Task: estimate the r²SCAN+SOC result for the Pt_Mg (q = 0) defect (10-fold site) in Mg₄YPt₅ in P4/mmm, no. 123 (40 atoms per supercell).
Answer: DOS within ~0.4 eV of EF 0.334 states/eV per atom

Q: What does r²SCAN+rVV10 give for the V_Se (q = 0) defect (site 1 of 4) in TaNb₂MoSe₈ in Pmm2, no. 25 (24-atom host supercell, chemical potentials taken from the elemental phases)?
A: The energy of formation is 2.41 eV.

Task: estimate the optB86b-vdW result for FeMnAl₂ in P4/mmm, no. 123.
Answer: DOS within ~0.4 eV of EF 0.845 states/eV per atom, DOS spin polarization near EF -39.74 % and largest local magnetic moment (spin contribution) 2.297 μB

Q: What does PBEsol give for a neutral N vacancy (site 2 of 3) in Ti8C3N4 in C2/m (30-atom cell, from the pure elements)?
A: The energy of formation is 5.05 eV.

Task: estimate the r2SCAN result for the Ag_Mg defect (next to 6 Mg, 4 Sr and 2 Zn) in SrMg₄Zn in Pmma, no. 51 (on 1 of 16 sublattice sites).
Answer: DOS within ~0.4 eV of EF 0.462 states/eV per atom

Task: estimate the Stillinger-Weber (force field) result for Cd₃Zn₂S₃Te₂ in I4̄m2, no. 119.
Answer: C44 36.88 GPa, Poisson's ratio (Voigt–Reuss–Hill average) 0.291, longitudinal wave velocity of the polycrystalline aggregate 4.515 km s⁻¹, S-wave velocity of the polycrystalline material 2.450 km s⁻¹ and Debye temperature from elastic constants 274.4 K

Task: estimate the WC result for Cs₂Ga₂AsPO in Cm, no. 8 (remark: doubtful: it includes the strain energy of another functional's geometry).
Answer: mixing energy relative to Cs₂Ga₂As₂O and Cs₂Ga₂P₂O in the C2/m structure 3.186 meV per atom

Task: estimate the BEEF-vdW result for Hf₃Ge₂ in P4/mbm, no. 127.
Answer: DOS within ~0.4 eV of EF 0.666 states/eV per atom

Task: estimate the r²SCAN+D3(BJ) result for the Bi_Hg defect in K₂HgSnSe₄ in I4̄2m, no. 121 (on 1 of 4 sublattice sites).
Answer: computed largest eigenvalue gap in the neighborhood of the Fermi level 1.360 eV
Measurements on undoped K2HgSnSe4 (tetragonal) find a band gap of 2.01 eV.

Q: What does PBEsol give for the (110) ScHfAu₄ surface in P4/mmm, no. 123 (9.9-Å-thick slab)?
A: The computed band gap is 0.00 eV.

Task: estimate the PBEsol result for Ti2Pt2InBi in I-42d.
Answer: harmonic average of the effective mass of holes over crystal directions 0.736 m_e, G_VRH 48.17 GPa, VRH-averaged elastic modulus E 129.3 GPa, C11 192.1 GPa and C12 109.8 GPa

Task: estimate the HSE06 result for Ga₅AlAs₄Sb₂ in P3m1, no. 156.
Answer: computed largest eigenvalue gap in the neighborhood of the Fermi level 0.366 eV and computed gap between the highest occupied and lowest unoccupied levels 0.366 eV

Q: What does r²SCAN+rVV10 give for the V_O (q = 0) defect (next to 3 Ga and 1 Sc) in Sc₂Ga₂GeO₈ in C2/m, no. 12 (26-atom host supercell, chemical potentials taken from the elemental phases)?
A: The energy of formation is 5.42 eV.

Task: estimate the PBEsol result for Pt₂Ag₇ in P6̄2m, no. 189.
Answer: volume 16.4 Å3/atom

Q: What does HISS give for the (110) Mn₂FeAs surface in F4̄3m, no. 216 (6.0-Å-thick slab)?
A: The computed band gap is 0.00 eV.

Q: What does r2SCAN give for Mo₂CrRuN₄ in P3m1, no. 156?
A: The E_form is -0.22 eV/atom.

Q: What does SCAN give for the S_Pb (q = 0) defect in Pb₂Sn₂S₃Te in P1̄, no. 2 (32-atom host supercell, chemical potentials taken from the elemental phases) (remark: doubtful: it includes the strain energy of another functional's geometry)?
A: The energy of formation is 1.40 eV.

Task: estimate the PBEsol+DMFT result for NiS₆F₂ in C2/m, no. 12 (remark: not the ground state).
Answer: maximum PM-phase persistent d-shell moment 1.908 μB and maximum short-time (τ = 0) d-shell moment 1.939 μB

Q: What does MACE-MPA-0 (machine-learned potential) give for Ti2TaMo2 in R-3m?
A: The C44 is 78.40 GPa, the Poisson's ratio (Voigt–Reuss–Hill average) is 0.343, the longitudinal wave velocity of the polycrystalline aggregate is 5.417 km s⁻¹, the S-wave velocity of the polycrystalline material is 2.648 km s⁻¹ and the Debye temperature from elastic constants is 348.5 K.

Q: What does PBEsol give for the Au_Mg defect (site 2 of 2) in Mg₂ZnWO₆ in R3, no. 146 (on 1 of 8 sublattice sites)?
A: The net spin magnetisation per cell is 1 μB and the largest local magnetic moment (spin contribution) is 0.463 μB.

Q: What does PET-OMat-S (machine-learned potential) give for the Ti_Cr defect in Cr₂Pd₉Zn in P4/mmm, no. 123 (on 1 of 8 sublattice sites) (remark: not the ground state)?
A: The substitution energy E_sub is -2.40 eV.

Q: What does r2SCAN give for the V_P (q = 0) defect (next to 3 Al and 1 Ga) in InGa₂Al₃P₆ in P3m1, no. 156 (48 atoms per supercell) (remark: doubtful)?
A: The net spin magnetisation per cell is 1 μB.

Task: estimate the HISS result for Ir₄CuGa₃ in I4/mmm, no. 139.
Answer: computed band gap 0.00 eV

Task: estimate the PBEsol result for the (100) Pb₂SnS₃ surface in Immm, no. 71 (6.2-Å-thick slab) (remark: doubtful).
Answer: work function Φ 4.28 eV